DFT results

With r2SCAN+rVV10, we obtain for a parallel bilayer of CdI2-type CaCl2 on InSe with its upper layer shifted 1/6 of the cell's long diagonal from AbbA AbC stacking (sites lettered from the bottom, anions in capitals, strained to a common lattice, AbbA BcA is at 1/3) (remark: not checked against measurements) a total-energy difference E_tot − E_tot(AbbA BcA) of 44.21 meV per unit cell, a spacing of the atomic planes bounding the van der Waals gap of 3.532 angstrom and an electrostatic potential jump from the vacuum below to the vacuum above of 64.7 mV. Calculations on a parallel bilayer of SnSe2 on GaSe midway between AbbA BcA and AbbA CaB stacking (stacking listed bottom to top, anions in uppercase, layers strained to a common in-plane lattice constant) with optB86b-vdW (remark: not checked against measurements; sensitive to the choice of valence shells) yield a total-energy difference E_tot − E_tot(AbbA BcA) of 17.91 meV per unit cell and a spacing of the atomic planes bounding the van der Waals gap of 3.250 angstrom. Calculations on a 0°-aligned HfSe2-on-GaSe heterobilayer in the AbbA CaB registry (stacking listed bottom to top, anions in uppercase, layers strained to a common in-plane lattice constant) with optB86b-vdW (remark: not checked against measurements; sensitive to the choice of valence shells) yield a total-energy difference E_tot − E_tot(AbbA BcA) of 13.58 meV per unit cell and a spacing of the atomic planes bounding the van der Waals gap of 3.208 angstrom. Calculations on a parallel bilayer of SnS2 on GaS with its upper layer shifted 5/12 of the cell's long diagonal from AbbA AbC stacking (sites lettered from the bottom, anions in capitals, strained to a common lattice, AbbA BcA is at 1/3) with r2SCAN+rVV10 (remark: not checked against measurements) yield a total-energy difference E_tot − E_tot(AbbA BcA) of 8.05 meV per unit cell, a spacing of the atomic planes bounding the van der Waals gap of 3.208 angstrom and an electrostatic potential jump from the vacuum below to the vacuum above of -24.5 mV.